First-principles data

Crystal  Space group  Case  Functional  Remark  Result
Co  Fm$\bar{3}$m  vacancy-trapped hydrogen, ferromagnetic, H with 5 Co neighbors, vacancy formation included, H referenced to gas-phase H$_{2}$  RPBE  not checked against measurements  dissolution energy neglecting zero-point vibrations 1.77 eV; zero-point-corrected energy of solution ΔE$_{sol}$ 1.77 eV
Ti$_{5}$Si$_{3}$  P6$_{3}$/mcm  interstitial O atom, lowest-energy site, O coordinated by 6 Ti, O from H$_{2}$O with H$_{2}$ released  RPBE on rescaled r²SCAN geometries  not checked against measurements  dissolution energy neglecting zero-point vibrations -2.47 eV; heat of solution with the ZPE correction calculated in r2SCAN -2.70 eV
extra Mg atom in organosilicate glass (SiCOH) with CH$_{2}$ as a quarter of its bridges  -  charge state 0, averaged over the lowest-energy site in each cell  DD-PBE0 on r²SCAN geometries  not checked against measurements; the glass is a bond-switching model  incorporation energy relative to an isolated Mg atom -0.67 eV
Ta$_{2}$AlC  P6$_{3}$/mmc  interstitial W atom  optB86b-vdW on r²SCAN geometries  not checked against measurements  W defect formation energy (reference: elemental bulk W) 3.10 eV
RuAl  Pm-3m  Co on Ru's site, rich limits set by the pure elements or spontaneous vacancies, ignoring other compounds  r²SCAN  not checked against measurements  solution energy of Co under Ru-rich conditions, relative to bulk Co 0.40 eV; solution energy of Co under Al-rich conditions, relative to bulk Co -1.02 eV
amorphous Si4O5N2  -  one HF molecule, at one cell's lowest site, centred 2.52 Å from the nearest atom of the undisturbed glass, closest contact H to O 1.62 Å  r²SCAN on r²SCAN+rVV10 geometries  not checked against measurements; a learned potential made the glass; for the intact gas, which may also react with the glass  E$_{sol}$ (vs. free gas, < 0 if bound) -0.50 eV
PSG with a 1:8 P:Si atomic ratio (modeled as Si$_{32}$P$_{4}$O$_{74}$)  -  one H2O molecule, lowest-energy solute site in one amorphous cell, centred 2.53 Å from the nearest atom of the solute-free host, minimum solute–host separation r(H–O) = 1.72 Å  PBE0-D3(BJ) on r²SCAN+rVV10 geometries  not checked against measurements; the glass is a bond-switching model  E$_{sol}$ (vs. free gas, < 0 if bound) -0.58 eV
TiN  Fm$\bar{3}$m  N-site Al  PBEsol on r²SCAN geometries  not checked against measurements  heat of solution of aluminum (references: bulk Al, N$_{2}$) 8.81 eV
CuAl2  I4/mcm  interstitial P, most stable site, P taken from P2 gas  RPBE on rescaled r²SCAN geometries  not checked against measurements  dissolution energy neglecting zero-point vibrations 0.17 eV; heat of solution with the ZPE correction calculated in r2SCAN 0.21 eV
an extra Bi atom in organosilicate glass (SiCOH) with CH2 as a quarter of its bridges  -  charge +2, Fermi level at mid-gap, mean over cells' lowest sites  r²SCAN+rVV10 on r²SCAN geometries  not checked against measurements; the glass is a bond-switching model  formation energy in the Bi-rich limit (bulk Bi reference) 5.10 eV; incorporation energy relative to an isolated Bi atom 2.56 eV
NbC  Fm-3m  H trapped at a vacancy of C, H next to 6 Nb, including the vacancy's formation, H taken from H2 gas, removed C referred to the pure element  r²SCAN  not checked against measurements; the defect's cell may have distorted, which slightly raises its energy  dissolution energy neglecting zero-point vibrations 0.12 eV; zero-point-corrected energy of solution ΔE$_{sol}$ 0.11 eV
amorphous SiCN:H dielectric whose H atomic fraction is 39% (represented by Si$_{36}$N$_{22}$C$_{28}$H$_{54}$)  -  one Kr atom, lowest-energy solute site in one amorphous cell, centred 2.71 Å from the nearest atom of the solute-free host, minimum solute–host separation r(Kr–H) = 2.75 Å  PBE0-D3(BJ) on r²SCAN+rVV10 geometries  not checked against measurements; the glass is a bond-switching model  E$_{sol}$ (vs. free gas, < 0 if bound) -0.26 eV